Task: estimate the HSE06-D3(BJ)//r2SCAN+rVV10 result for the reaction N-WF3(NH2)2* + NH3 → N-WF2(NH2)3* + HF (co-reactant's ligand exchange; following N-H* + WF6 → N-WF5* + HF and then N-WF5* + NH3 → N-WF4(NH2)* + HF and then N-WF4(NH2)* + NH3 → N-WF3(NH2)2* + HF; the grafted W is bonded to one N of the surface; one surface proton has also moved) on (0001) face of β-Si3N4 bearing 6.0 NH2 and 6.0 NH per 100 Å² (periodic cell with a 1.50 nm² cross section) (remark: r2SCAN+rVV10 missed its lab check on barriers; a higher saddle may lie on the way).
Answer: ΔE‡ relative to separated reactants 0.45 eV and ΔE‡_rev (from an intermediate) 0.76 eV

Task: estimate the r2SCAN on r2SCAN+rVV10 geometries result for the reaction Si-CH3 + H2S → Si-SH + CH4 of one molecule with one Si-CH3 bond in amorphous hydrogenated silicon carbide (a-SiC:H) containing 42 at.% hydrogen (Si40C44H60 model) (at a representative 1.86 Å Si–C bond, with the attacked Si coordinated by 4 C, and the leaving C by 3 H and 1 Si at 107°, 113° and 114° to that bond) (remark: barely checked against measurements; the glass is a bond-switching model; probably about 0.2 eV too low, to judge by coupled cluster on molecules; the highest of 2 saddles).
Answer: energy of the activated complex relative to the free gas and the bare glass 2.97 eV and energy barrier relative to the most stable pre-reaction complex at the bond 2.61 eV